{"compound": "CoPt2Pd", "space_group": "R-3m", "system": "(11-20) surface, 6.8 Å film", "method": "WC", "mean density of states in a window of roughly ±0.2 eV centred on EF [states/eV per atom]": 1.188, "near-EF spin polarization [%]": -26.84, "maximum spin magnetic moment on a single atom [μ_B]": 2.111}
{"compound": "La2HfZrPt2", "space_group": "Ibam", "system": "(001) surface, 7.0 Å film", "method": "GGA-PBEsol", "mean density of states in a window of roughly ±0.2 eV centred on EF [states/eV per atom]": 1.293}
{"compound": "Pt2Au", "space_group": "I4/mmm", "system": "(110) surface, 7.9 Å film", "method": "r2SCAN+SOC", "mean density of states in a window of roughly ±0.2 eV centred on EF [states/eV per atom]": 1.081}
{"compound": "PdHg", "space_group": "P213", "system": "(110) surface, 11.0 Å film", "method": "HSE12", "mean density of states in a window of roughly ±0.2 eV centred on EF [states/eV per atom]": 0.266}
{"compound": "ScZr2Bi", "space_group": "Cmcm", "method": "SG4", "mean density of states in a window of roughly ±0.2 eV centred on EF [states/eV per atom]": 0.956}
{"compound": "ZrTi3V2C6", "space_group": "C2/m", "system": "(110) surface, 8.7 Å film", "method": "GAM", "mean density of states in a window of roughly ±0.2 eV centred on EF [states/eV per atom]": 0.386}
{"compound": "BaY2Ag3", "space_group": "P4/mmm", "system": "(110) surface, 10.5 Å film", "method": "r²SCAN", "mean density of states in a window of roughly ±0.2 eV centred on EF [states/eV per atom]": 0.820}
{"compound": "V4W5", "space_group": "C2/m", "system": "(001) surface, 19.5 Å film", "method": "HSE12s", "mean density of states in a window of roughly ±0.2 eV centred on EF [states/eV per atom]": 0.610}
{"compound": "SrY4Se5", "space_group": "C2/m", "method": "r2SCAN+SOC", "mean density of states in a window of roughly ±0.2 eV centred on EF [states/eV per atom]": 0.396}
{"compound": "Sc3RuPt2", "space_group": "P4/mmm", "system": "(110) surface, 7.0 Å film", "method": "HSE06", "mean density of states in a window of roughly ±0.2 eV centred on EF [states/eV per atom]": 0.484}
{"compound": "HfPdIn", "space_group": "P-62m", "method": "r²SCAN", "mean density of states in a window of roughly ±0.2 eV centred on EF [states/eV per atom]": 0.426}
{"compound": "Hf5AlPb2", "system": "(101)-oriented film, about 7 Å thick, with Bi for the outermost Pb", "method": "r²SCAN", "mean density of states in a window of roughly ±0.2 eV centred on EF [states/eV per atom]": 0.841}
{"compound": "Sc4Pd5Ag", "space_group": "P4/mmm", "system": "(110) surface, 9.3 Å film", "method": "r²SCAN", "remark": "doubtful", "mean density of states in a window of roughly ±0.2 eV centred on EF [states/eV per atom]": 0.491}
{"compound": "MnPdTe4", "system": "(010)-oriented film, about 8 Å thick ({11-20} on the underlying hexagonal axes), with Fe for the outermost Mn", "method": "HSE06", "mean density of states in a window of roughly ±0.2 eV centred on EF [states/eV per atom]": 0.301, "near-EF spin polarization [%]": 46.58, "maximum spin magnetic moment on a single atom [μ_B]": 3.799}
{"compound": "VWSn", "space_group": "I4/mmm", "system": "(110) surface, 6.7 Å film", "method": "WC", "mean density of states in a window of roughly ±0.2 eV centred on EF [states/eV per atom]": 0.916, "near-EF spin polarization [%]": -11.43, "maximum spin magnetic moment on a single atom [μ_B]": 1.175}
{"compound": "RhNi4Al5", "space_group": "P4/mmm", "system": "(101) surface, 8.5 Å film", "method": "HSE03", "mean density of states in a window of roughly ±0.2 eV centred on EF [states/eV per atom]": 0.302}
{"compound": "SrCuP", "space_group": "P-6m2", "method": "HSE06", "mean density of states in a window of roughly ±0.2 eV centred on EF [states/eV per atom]": 0.072}
{"compound": "FeCo2Pt", "system": "(100)-oriented film, about 7 Å thick, with Mn for the outermost Fe", "method": "GGA-PBEsol", "mean density of states in a window of roughly ±0.2 eV centred on EF [states/eV per atom]": 1.102, "near-EF spin polarization [%]": -53.73, "maximum spin magnetic moment on a single atom [μ_B]": 3.840}
{"compound": "V5Mo4", "space_group": "I4/mmm", "system": "(110) surface, 19.3 Å film", "method": "r²SCAN", "mean density of states in a window of roughly ±0.2 eV centred on EF [states/eV per atom]": 0.923}
{"compound": "Hf2TaSe3Te3", "space_group": "Cm", "system": "freestanding sheet, 2 layers", "method": "LDA", "mean density of states in a window of roughly ±0.2 eV centred on EF [states/eV per atom]": 0.410}
{"compound": "MgLa2Co2", "space_group": "P4/mbm", "system": "(101) surface, 8.7 Å film", "method": "OFR2", "mean density of states in a window of roughly ±0.2 eV centred on EF [states/eV per atom]": 0.846}
{"compound": "HfCo6Zn5", "system": "(010)-oriented film, about 12 Å thick ({110} on the underlying cubic axes), with Hg for the outermost Zn", "method": "HISS", "mean density of states in a window of roughly ±0.2 eV centred on EF [states/eV per atom]": 0.310, "near-EF spin polarization [%]": 9.19, "maximum spin magnetic moment on a single atom [μ_B]": 1.955}
{"compound": "TiNbMo2N4", "space_group": "P-6m2", "system": "(11-20) surface, 7.1 Å film", "method": "HISS", "mean density of states in a window of roughly ±0.2 eV centred on EF [states/eV per atom]": 0.379}
{"compound": "CaAu4Ag2", "space_group": "I4/mmm", "system": "(101) surface, 12.8 Å film", "method": "GGA-PBEsol", "mean density of states in a window of roughly ±0.2 eV centred on EF [states/eV per atom]": 0.313}